{"formula": "Nb diffusion along the Σ7 (321)[-111] symmetric tilt grain boundary in bcc Mo", "xc": "r²SCAN", "remark": "this method missed its lab check", "Em(Nb_Mo–V_Mo) along [-111] [eV]": 1.91, "Em(Nb_Mo–V_Mo) along [1-45] [eV]": 2.28, "niobium interstitial or interstitialcy migration barrier in the [-111] direction [eV]": 1.45}